Co in P63/mmc, C migration by the interstitial mechanism, ferromagnetic, at the highest saddle for diffusion in three dimensions, C next to 4 Co
functional: RPBE
Bader charge on C: -0.74 e
volume of the C atom's Bader basin: 7.8 Å^3
local magnetic moment on C: 0.10 Bohr magnetons
net magnetic moment change vs. the perfect lattice: -2.9 Bohr magnetons

amorphous In-Ga-Zn oxide (In:Ga:Zn = 3:2:1), In atom (bonded to 5 O at 2.06 to 2.27 Å), defect-free, quenched sample 3
functional: DFT-r2SCAN
remark: such values missed their lab check, which had only other elements; a learned potential made the glass
C_Q (e²qQ/h) of ¹¹⁵In: -265 MHz
η_Q: 0.80

H interstitial in amorphous In-W-O (In:W = 14:1)
functional: HSE06 + transition-state theory with r2SCAN prefactors
remark: a learned potential made the glass; the activation energy is too high, to judge by measurements on In-Ga-Zn oxides
standard deviation over samples of the activation energy of the defect's diffusivity at charge +1, 100 to 400 °C: 0.19 eV

alpha-quartz O₂Si in P3₂21, (Mg_Si + V_O) complex, total magnetic moment 1 μB for q = +1 and 0 μB for q = 0
functional: DFT-HSE06
remark: such values missed their lab check
structural relaxation energy of the q = +1 state from the atomic positions of the q = 0 state: 0.89 eV
Huang–Rhys factor for lattice relaxation after the charge-state change 0 → +1, evaluated in charge state +1: 20
effective phonon energy at charge +1, +1/0 configuration coordinate: 32 meV
structural relaxation energy of the q = 0 state from the atomic positions of the q = +1 state: 1.45 eV
Huang–Rhys factor for lattice relaxation after the charge-state change +1 → 0, evaluated in charge state 0: 30
effective phonon energy at charge 0, +1/0 configuration coordinate: 41 meV

free-standing (011) slab of polar orthorhombic (Pca21) ZrO₂ with 8 cation layers, polar along c, 1 × (2 N in place of 3 O) on each face of the 38 Å² cell
functional: HSE06 on r2SCAN+rVV10 geometries
remark: not checked against measurements; the bare film is only metastable
ionisation potential shift relative to the clean slab (measured from the bulk valence band maximum, averaged over the two faces): 0.46 eV

Al₇BN₈ in Cm, Cd_Al defect, chemically ordered alloy, 4b position with a first shell of 4 N at a mean radius of 1.90 Å, each μ fixed at its elemental-phase value
functional: rev-vdW-DF2 with HSE06 band edges
remark: not checked against measurements
formation energy with the Fermi level at midgap: 4.70 eV
equilibrium charge state for a mid-gap Fermi level: -1 e

gaseous BEt2Cl, name: chlorodiethylborane
functional: binary-encounter-Bethe (BEB) theory on Hartree-Fock orbitals with an ωB97M-V threshold
remark: this method missed its lab check
peak value of the total electron ionisation cross-section Q_ion: 15.8 Å²

a-InGaZnO (In:Ga:Zn = 1:4:1), Ga atom (bonded to 4 O; 2.46 Å from the defect) at interstitial H (charge +1; as a hydroxyl; nearest metals Zn at 2.4 Å, Ga at 2.5 Å, Ga at 2.5 Å, In at 2.7 Å and In at 2.8 Å)
functional: HSE06 on r2SCAN geometries
remark: such values missed their lab check; a learned potential made the glass
C_Q(⁷¹Ga): 27.3 MHz

oxygen vacancy, low-density amorphous InGaZnO₄, 5.24 g/cc, sample #2, 168 atoms
functional: HSE06 (relaxed in HSE06)
remark: a learned potential made the glass; not checked against measurements; the RPA puts such levels lower in energy
+2/0 transition level depth below the conduction band edge, from the global-minimum site of each charge state: 0.12 eV

amorphous In-Ga-Zn oxide (In:Ga:Zn = 2:3:1), O atom (bonded to 2 In and 2 Zn; 3.61 Å from the defect) at interstitial H (charge -1; as a hydroxyl; nearest metals Ga at 2.3 Å, Ga at 2.4 Å, In at 2.7 Å, In at 2.8 Å and In at 3.0 Å)
functional: HSE06 on r2SCAN geometries
remark: such values missed their lab check; a learned potential made the glass; metals trap two of the electrons, and in HSE06 such forms are almost never as stable as charge +1; includes a lasting rearrangement of the glass
¹⁷O C_Q: -2.56 MHz

gas-phase dissociation ScCl3(py)⁻ → ScCl2(py) + Cl⁻, py: pyridine
functional: ωB97M-V//ωB97X-D3(BJ)
remark: not checked against measurements
E_diss at 0 K: 3.07 eV

thermal ALD of Ir on Ir(100) from Ir(acac)(CO)2, then B2H6, doses: 10 Pa for 2 s then 100 Pa for 10 s, with 5 s purges, acac: acetylacetonate
functional: a mean-field microkinetic model on RPBE//rev-vdW-DF2 (worse than guessing on published processes)
remark: this model missed its lab check; the model has no sink for the precursor's carbon, so any that stays limits growth; saturation is unsure, as dense layers rebuild the surface; no growth of Ir, with solid B favoured; that may be false, as this functional puts deposition too far uphill
net areal density of Ir atoms added per cycle at 200 °C: 0.00 atoms/nm²
net areal density of Ir atoms added per cycle at 300 °C: 0.00 atoms/nm²
net areal density of Ir atoms added per cycle at 400 °C: 0.00 atoms/nm²

monoclinic HfO₂, (La_Hf + Sn_Hf) complex, charge 0, spin 1/2, about C1 symmetry, nucleus: Hf with 7 O at 2.00 to 2.34 Å, 2.17 Å from the atom with the most spin
functional: DD-PBE0 on HSE06 geometries
net unpaired spin inside the atomic Voronoi polyhedron: -0.014 electrons

the reaction CH3CH(CH3)O* → CH3CHCH3* + O* on Si/Ti-terminated C54-TiSi2(131) (axes a < b < c)
functional: harmonic transition-state theory on rev-vdW-DF2
remark: this method missed its lab check on barriers
decadic logarithm of the forward rate coefficient in s⁻¹ at 200 °C: 3.0
decadic logarithm of the forward rate coefficient in s⁻¹ at 300 °C: 4.7
decadic logarithm of the forward rate coefficient in s⁻¹ at 400 °C: 6.0
log10 of the site-normalized backward rate constant in s⁻¹ at unit coverages, 300 °C: -2.6

O monovacancy near the interface of Al₂O₃-capped, As-terminated In₀.₅Ga₀.₅As(001), interface 1 (upper In₀.₅Ga₀.₅As(001), As-terminated, against Al₂O₃) + 5.2 Å into a-Al₂O₃, site with 3 bonded Al
functional: TASK
remark: one site in one model; not converged with the cell's size; a lower structure may be missing; the same calculation in HSE06 missed its lab check
Fermi level position above the In₀.₅Ga₀.₅As VBM where the stable charge state changes between +2 and 0: 0.80 eV

the gas-phase protolysis Ta(N(CH3)2)5 + CH3CH(CH3)OH → Ta(CH3CH(CH3)O)(N(CH3)2)4 + HN(CH3)2
functional: PW6B95-D3(BJ)//ωB97X-D3(BJ)
remark: the same calculation in ωB97M-V missed its lab check on transition metals' reaction enthalpies
enthalpy of reaction at 298 K: -63.9 kJ/mol

chlorinated α-Al₂O₃(0001) with 5.1 terminal Cl and 5.1 bridging OH per nm², reaction O-H* + ZrCl4 → O-ZrCl3* + HCl (first ligand exchange), cell area 1.37 nm²
functional: transition-state theory on r2SCAN+rVV10
remark: this method missed its lab check on barriers
log10 k for the surface reaction of the adsorbed reactant (k in s⁻¹, 300 °C): -4.2
log10 k for the surface reaction of the adsorbed reactant (k in s⁻¹, 400 °C): -1.7

HfO₄Zr in Pc, (F_O + Si_Hf) complex, polar orthorhombic phase, Hf and Zr in alternate (001) planes, charge 0, spin 1/2, on the O site with 2 Hf and 1 Zr at a mean 2.11 Å, about C1 symmetry, nucleus: Zr with 7 O at 2.10 to 2.29 Å, 3.3 Å from the atom with the most spin
functional: DFT-HSE06
remark: this charge is never the stable one; the isotropic part is numerically unsure by about 3 MHz; the isotropic part lacks core polarization
smallest-magnitude principal value of the ⁹¹Zr hyperfine tensor: -5.35 MHz
zirconium-91 principal hyperfine coupling (intermediate in magnitude): -5.73 MHz
⁹¹Zr hyperfine interaction tensor eigenvalue of greatest magnitude: -8.14 MHz

MFM capacitor at V = 0 (film: Pca21 ZrO₂ (001), both electrodes: W (110)), 8 cation planes thick, bcc W strained to fit the film, abrupt single-domain model, polarization counted from cubic fluorite, with 1/2 H added for each outermost cation at its top interface, at the top electrode
functional: PBEsol with a finer k-mesh on r2SCAN+rVV10 geometries
remark: the same calculation in r2SCAN+rVV10 missed its lab check; includes any change in the interface's bonding
n-type Schottky barrier for P away from the electrode relative to P toward it: -0.16 eV

amorphous Al₂O₃ film with Mo(110) top and bottom electrodes and 6.2 × 10¹⁴ cm⁻² of extra oxygen, Al atom (bonded to 4 O at 1.77 to 1.88 Å; 2.6 Å from the defect's centre; 2.5 Å into the amorphous Al2O3 from the electrode's outer plane) at H on O's site (1.0 Å outside the electrode's outer plane) in a stack
functional: DFT-r2SCAN
remark: one small model of the interface; the stack has a lower, rebuilt form
Al Bader charge (ground state): 2.48 e
increase in electron population on the core-hole atom from states within about 1 eV of the Fermi energy: 0.08

clean (112̄0) surface of the 4H polytype of SiC, Si atom (in C4H12NSi; bonded to 2 C and N, and to C of the surface) of reacted SiMe3(NMe2) (split into C4H12NSi (on C and Si) and CH3 (on Si)), θ = 0.93 nm⁻²
functional: PBEsol ΔSCF on r2SCAN+rVV10 geometries
remark: not checked against measurements; other products may be lower
binding-energy shift ΔE_B of the Si 2p3/2 level from that of Si bound to N and 3 C in gaseous (CH3)3SiN(CH3)2: 0.90 eV

amorphous In-Ga mixed oxide with a molar In-to-Ga ratio of 1:2, Ga atom (with a share of the trapped electrons; neighbours O at 1.87, 1.99, 2.02 and 2.02 Å; nearest metal In at 2.96 Å; 1.79 Å from the defect) at an O vacancy (charge 0; the missing O was bonded to 3 In and 1 Ga; nearest metals Ga at 1.8 Å, In at 2.0 Å, In at 2.0 Å, In at 2.8 Å and In at 3.6 Å)
functional: HSE06 on r2SCAN geometries
remark: such values missed their lab check; a learned potential made the glass; the sign means little, as η is near 1
C_Q(⁷¹Ga): 9.9 MHz
η_Q: 0.99

amorphous Ga-Zn oxide (Ga:Zn = 1:1), Ga atom (bonded to 4 O; 3.52 Å from the defect) at an O vacancy (charge +2; the missing O was bonded to 2 Ga and 1 Zn; nearest metals Zn at 2.5 Å, Ga at 2.9 Å, Ga at 2.9 Å, Zn at 2.9 Å and Ga at 3.1 Å)
functional: DFT-r2SCAN
remark: not checked against measurements; a learned potential made the glass; includes a lasting rearrangement of the glass; without the cell's charged background, about 0.2 eV higher per unit of positive charge; with the core hole its sign may differ
initial-state chemical shift of the Ga 1s binding energy from its mean in the defect-free film: -0.22 eV
initial-state chemical shift of the Ga 1s XPS binding energy from the same atom's defect-free value: -0.45 eV

aqueous oxidation of the Si-Si bond of SiH(OH)-SiH2 in the ring SiH(OH)(SiH2)3 (a cluster model of amorphous silicon) by H2O2, stepwise oxidation mechanism, 3 additional explicit waters, etchant concentration 1 mol/L
functional: PBE0-D3(BJ)/SMD//B3LYP-D4
remark: this method missed its lab check; in ωB97M-V/SMD it lies below a neighboring minimum, so is no barrier from that side
relative Gibbs energy of TS1 (Si-O bond forming and H transfer, 25 °C, separated reactants taken as zero): 51.7 kJ/mol

CH₃CH₂OH adsorbed on Ru(0001) with a precoverage of 2.0 CH₂CHCHCH₂ nm⁻², supercell area of 1.02 nm²
functional: rev-vdW-DF2
remark: this method missed its lab check on clean surfaces
adsorption energy ΔE_ads (exothermic negative): -0.63 eV

amorphous Ga-Zn oxide (Ga:Zn = 5:1), O atom (bonded to 3 Ga; 2.71 Å from the defect) at an O vacancy holding two H (charge 0; as two H on metals; the missing O was bonded to 3 Ga; nearest metals Ga at 1.7 Å, Ga at 1.9 Å, Ga at 2.0 Å, Ga at 3.2 Å and Zn at 3.2 Å)
functional: LAK on r2SCAN geometries
remark: such values missed their lab check; a learned potential made the glass; includes a lasting rearrangement of the glass
¹⁷O C_Q: 5.27 MHz

HfO₂/SiO₂/strained-Si₀.₇₅Ge₀.₂₅(001) stack (Si in-plane lattice parameter), Si atom (bonded to 1 H at 1.49 Å, 2 Si at 2.35 Å and 1 Ge at 2.40 Å; bonded to the added H; 1.5 Å into the Si0.75Ge0.25 from the Si0.75Ge0.25/SiO2 interface at the channel's upper face) at a Si vacancy with added H (charge -1; 2.6 Å into the Si0.75Ge0.25 from the Si0.75Ge0.25/SiO2 interface at the channel's upper face) in a stack
functional: DFT-HSE06
remark: one small model of the interface; the alloy is an ordered stand-in
ground-state intrinsic atomic orbital (IAO) charge on the silicon atom: -0.06 e

a-Si₃N₄ with 4.3 NH₂/nm² and 4.3 NH/nm², etch step (*N)3Si(OH) + H2O(g) + H2O(g) → (*N)2Si(OH)2 + *NH + H2O(g) (H2O breaking the Si-N back bond, with a second H2O as the proton's relay), fourfold-coordinated Si, initially 1.65 Å from O and 1.73/1.78/1.79 Å from its N neighbors, 1.78 Å bond dissociates, 1.16 nm² simulation cell
functional: rev-vdW-DF2//r2SCAN+rVV10
remark: not checked against measurements; its edge-sharing tetrahedra may be unusually reactive; one patch of a glass that a learned potential made; one site of one small amorphous model; the surface is metastable, as it has a lower form
relative energy of the separated products (separated reactants = 0): -0.01 eV
E(adsorbed products) − E(separated reactants): -0.50 eV

reaction Al(hfac)I2* → Al(hfac)I* + I* on Al/Cu-terminated θ-CuAl2(101), hfac: hexafluoroacetylacetonate
functional: RPBE//rev-vdW-DF2
remark: this method puts whole depositions too far uphill
reaction energy at infinite separation of the adsorbed species: -0.76 eV

the aqueous oxidation of the Ge-Ge bond of GeH2(OH)-GeH3 (a cluster model of germanium) by H2O2 with HCl, 3 further explicit waters, etchant at 1 mol/L, its parts already together, multistep oxidation
functional: r2SCAN-D4/SMD//B3LYP-D4
remark: this method missed its lab check; no saddle was found, so a constrained structure stands in for it
activation free energy from the separated reactants to the first transition state (Ge–O bond formation) at 25 °C: 29.8 kJ/mol

Si, (In_Si + S_Si) complex, charge 0, spin 1/2, about C3v symmetry, nucleus: Si with 4 Si at 2.35 to 2.36 Å, 3.86 Å from the atom with the most spin, mean of 3 alike
functional: DFT-HSE06
remark: probably depends on the cell's size; the isotropic part lacks core polarization
Si-29 contact hyperfine constant: -13.4 MHz
²⁹Si anisotropic HFCC A_aniso (A∥ = A_iso + 2A_aniso): -0.65 MHz

gas-phase dissociation AsMe2(SiMe3) → AsMe(SiMe3) + CH3
functional: ωB97M-V//ωB97X-D3(BJ)
remark: not checked against measurements
0 K bond dissociation energy: 2.68 eV